1. HF (hydrogen fluoride) (space group Cmcm, #63): r²SCAN+rVV10 volume per atom 8 Å^3/atom
2. Au$_{3}$F$_{8}$ (space group P2$_{1}$/c, #14): r²SCAN+rVV10 pressure derivative of the band gap 2.6 meV/GPa, theoretical V(dE_g/dV) -0.08 eV, theoretical a$_{V}$ (lowest direct gap) 1.22 eV, normalized volume derivative of the magnetic moment, (V/M)(dM/dV) 0.06, hydrostatic bulk modulus 31.0 GPa
3. Br$_{4}$La$_{4}$Os (space group C2/c, #15), 189Os Mössbauer spectrum: r²SCAN+rVV10 Os isomer shift relative to a ¹⁸⁹Ir source -1.82 mm/s
4. beta-bismuth ferrite (space group Pnma, #62): r²SCAN+U unsigned on-site spin magnetic moment (Fe, w/ SOC) 3.95 μB